Calculated properties

compound, system, functional, remark, result
bare Ru(0001), "reaction Hf(OtBu)4 → Hf(OtBu)3* + OtBu* (Hf(OtBu)4 = tetrakis(tert-butoxo)hafnium) at a full inhibitor layer of butylphosphonic acid (bound by BuPO3H2 → PC4H10O3* + ½ H2; 5.7 per nm²), less one molecule per cell,, 1.57 nm² cell", r2SCAN+rVV10, "not checked against measurements; a surface atom is drawn up, over an unknown barrier; from a constrained structure, not a true saddle; the reference layer relaxed to a lower form", "transition-state energy (relative to the separated reactants) 6.86 eV; activation barrier (from the adsorbed state) 7.74 eV; shift of the transition-state energy by the inhibitor (inhibited less uninhibited surface, each at its best site) 9.31 eV"
bare W(110), "reaction [C4H12NSi]* + Ta(NMe2)5 → NMe2* + [C4H12NSi]Ta(NMe2)4* (Ta(NMe2)5 = pentakis(dimethylamido)tantalum) at a full inhibitor layer of bis(dimethylamino)dimethylsilane (bound by SiMe2(NMe2)2 → SiC4H12N* + C2H6N*; 1.3 per nm²), 1.48 nm² cell", rev-vdW-DF2//r2SCAN+rVV10, "not checked against measurements; from a constrained structure, not a true saddle", transition-state energy (relative to the separated reactants) 3.90 eV; activation barrier (from the adsorbed state) 4.52 eV
amorphous SiO2 with 4.1 OH per nm², "reaction O-[C3H9Si]* + HfCp2Cl2 → O-Hf(C5H5)2Cl* + [C3H9Si]Cl (HfCp2Cl2 = dichlorobis(cyclopentadienyl)hafnium) at a full inhibitor layer of (dimethylamino)trimethylsilane (bound by SiMe3(NMe2) + H* → SiC3H9* + C2H7N; 2.8 per nm²), less one molecule per cell,, 1.45 nm² cell", rev-vdW-DF2//r2SCAN+rVV10, not checked against measurements; a higher saddle may lie on the way; one patch of a glass that a learned potential made; the slab has a lower form, transition-state energy (relative to the separated reactants) 2.41 eV; activation barrier (from the adsorbed state) 3.17 eV
a-HfO2 (6.7 OH/nm²), "reaction O-H* + Hf(OtBu)4 → O-Hf(OtBu)3* + tBuOH (Hf(OtBu)4 = tetrakis(tert-butoxo)hafnium) at a full inhibitor layer of trimethoxy(propyl)silane (bound by Si(nPr)(OMe)3 + H* → SiC5H13O2* + CH4O; 2.5 per nm²), 1.19 nm² cell", optB88-vdW//r2SCAN+rVV10, "not checked against measurements; from a constrained structure, not a true saddle; one patch of a glass that a learned potential made", "transition-state energy (relative to the separated reactants) 3.34 eV; shift of the transition-state energy by the inhibitor (inhibited less uninhibited surface, each at its best site) 5.39 eV"
a-Si3N4 with 4.3 NH2/nm² and 4.3 NH/nm², "reaction N-H* + TaCl5 → N-TaCl4* + HCl, 1.16 nm² cell", r2SCAN+rVV10, this method missed its lab check on barriers; its edge-sharing tetrahedra may be unusually reactive; one patch of a glass that a learned potential made; the slab has a lower form, transition-state energy (relative to the separated reactants) -1.05 eV
amorphous Al2O3 with 7.2 OH per nm², "reaction O-H* + AlMe2(OiPr) → O-AlMe(OiPr)* + CH4 (AlMe2(OiPr) = isopropoxodimethylaluminium) at a full inhibitor layer of acetylacetone (enol) (bound by Hacac + OH* → C5H7O2* + H2O; 3.6 per nm²), less one molecule per cell,, 1.11 nm² cell", r2SCAN+rVV10, not checked against measurements; one patch of a glass that a learned potential made; the slab has a lower form, "transition-state energy (relative to the separated reactants) -0.50 eV; activation barrier (from the adsorbed state) 0.98 eV; shift of the transition-state energy by the inhibitor (inhibited less uninhibited surface, each at its best site) 1.40 eV; reaction energy (from the separated reactants to the adsorbed products) -1.60 eV; reaction energy (from the separated reactants to the separated products) -1.54 eV"